First-principles data

| Crystal | Symmetry | System | Theory | Remark | Result |
|---|---|---|---|---|---|
| theta-Al2O3 | - | N substitutional on O, site 4i at 0.5 0 0.76 | r2SCAN with HSE06 band edges | - | number of unpaired electrons (q = +1) 0.00; number of unpaired electrons (q = 0) 1; number of unpaired electrons (q = -1) 0.00 |
| ordered W0.5Mo0.5S2 | #187 | vacant W site | r2SCAN+rVV10 with HSE06 band edges | - | number of unpaired electrons (q = 0) 0.00; number of unpaired electrons (q = -1) 1; number of unpaired electrons (q = -2) 2 |
| AlInMgTe4 | #82 | Li substitutional on Mg | r2SCAN+rVV10 with HSE06 band edges | further charges may be stable | number of unpaired electrons (q = 0) 1; number of unpaired electrons (q = -1) 0.00 |
| spinel Sc2MgSe4 | #227 | Zr substitutional on Sc | r2SCAN with HSE06 band edges | - | number of unpaired electrons (q = +1) 0.00; number of unpaired electrons (q = 0) 1 |
| beta-Ga2Se3 | - | vacant Se site, site 4a at 0.13 0.41 0.36 | r2SCAN with HSE06 band edges | - | number of unpaired electrons (q = +2) 0.00; number of unpaired electrons (q = 0) 0.00; number of unpaired electrons (q = -1) 1; number of unpaired electrons (q = -2) 0.00 |
| Sc2Se3 | #70 | Co substitutional on Sc, site 16g at 0.12 0.12 0.04 | r2SCAN with HSE06 band edges | - | number of unpaired electrons (q = 0) 0.00; number of unpaired electrons (q = -1) 3; number of unpaired electrons (q = -2) 2 |
| HgCd3Cl8 | R-3m | interstitial Hg | r2SCAN+rVV10 with HSE06 band edges | further charges may be stable | number of unpaired electrons (q = +2) 0.00; number of unpaired electrons (q = +1) 1; number of unpaired electrons (q = 0) 0.00 |
| Zn2Ti3O8 | P4332 | Ti on Zn's site | r2SCAN with HSE06 band edges | further charges may be stable | number of unpaired electrons (q = +2) 0.00; number of unpaired electrons (q = +1) 1 |
| GaAgP2Se6 | #163 | vacant P site | r2SCAN+rVV10 with HSE06 band edges | - | number of unpaired electrons (q = +1) 0.00; number of unpaired electrons (q = 0) 1; number of unpaired electrons (q = -1) 0.00 |
| wurtzite-stannite SnCdCu2S4 | - | Co substitutional on Sn | r2SCAN with HSE06 band edges | - | number of unpaired electrons (q = 0) 3; number of unpaired electrons (q = -1) 4 |
| AgBO2 | #9 | O interstitial | r2SCAN with HSE06 band edges | further charges may be stable | number of unpaired electrons (q = -1) 1; number of unpaired electrons (q = -2) 0.00 |
| Y4C7 | #14 | Al substitutional on C, site 2a at 0 0 0 | r2SCAN with HSE06 band edges | further charges may be stable | number of unpaired electrons (q = +3) 0.00; number of unpaired electrons (q = +2) 1 |
| Be2SrN2 | #140 | Mn substitutional on Be | r2SCAN with HSE06 band edges | further charges may be stable | number of unpaired electrons (q = 0) 3 |
| Hf7Ca2O16 | #148 | Ca interstitial | r2SCAN with HSE06 band edges | - | number of unpaired electrons (q = +2) 0.00; number of unpaired electrons (q = +1) 1; number of unpaired electrons (q = 0) 0.00 |
| Mg2HfO4 | C2/m | Hf on Mg's site | r2SCAN with HSE06 band edges | further charges may be stable | number of unpaired electrons (q = +2) 0.00; number of unpaired electrons (q = +1) 1; number of unpaired electrons (q = 0) 0.00 |
| AlF3 | P4/nmm | F vacancy, site 8j at 0.12 0.12 0.09 | r2SCAN with HSE06 band edges | - | number of unpaired electrons (q = +1) 0.00; number of unpaired electrons (q = 0) 1; number of unpaired electrons (q = -1) 0.00 |
| SrGa2Si2O8 | P21/c | Sr vacancy | r2SCAN with HSE06 band edges | further charges may be stable | number of unpaired electrons (q = -1) 1; number of unpaired electrons (q = -2) 0.00 |
| CuSrTeF | #129 | antisite F on the Te sublattice | r2SCAN with HSE06 band edges | - | number of unpaired electrons (q = +1) 0.00; number of unpaired electrons (q = -1) 0.00; number of unpaired electrons (q = -2) 1; number of unpaired electrons (q = -3) 0.00 |
| Sr2DyNbO6 | P21/c | F on O's site, site 4e at 0.18 0.02 0.27 | r2SCAN with HSE06 band edges | further charges may be stable | number of unpaired electrons (q = +1) 0.00; number of unpaired electrons (q = 0) 1 |
| CaB4S7 | Pmn21 | B vacancy, site 4b at 0.25 0.17 0.39 | r2SCAN with HSE06 band edges | further charges may be stable | number of unpaired electrons (q = +3) 0.00; number of unpaired electrons (q = +2) 1; number of unpaired electrons (q = +1) 0.00; number of unpaired electrons (q = -1) 0.00; number of unpaired electrons (q = -2) 1; number of unpaired electrons (q = -3) 0.00 |
| ordered ZnTe0.5Se0.5 | #115 | Te interstitial | r2SCAN+rVV10 with HSE06 band edges | - | number of unpaired electrons (q = +1) 1; number of unpaired electrons (q = 0) 0.00 |
| MoIn2O6 | #136 | antisite Mo on the In sublattice | r2SCAN with HSE06 band edges | further charges may be stable; Its formation energy is below zero at every Fermi level, so either the crystal takes up this defect in bulk, or a competing phase that would limit it isn't listed | number of unpaired electrons (q = +3) 0.00; number of unpaired electrons (q = +2) 1 |
| Sr6CaHfB6O18 | #148 | N substitutional on O, site 18f at 0.04 0.16 0.38 | r2SCAN with HSE06 band edges | - | number of unpaired electrons (q = +1) 0.00; number of unpaired electrons (q = 0) 1; number of unpaired electrons (q = -1) 0.00 |
| PtI3 | C2/c | O on I's site, site 8f at 0.14 0.1 0.12 | r2SCAN+rVV10 with HSE06 band edges | - | number of unpaired electrons (q = 0) 1; number of unpaired electrons (q = -1) 0.00 |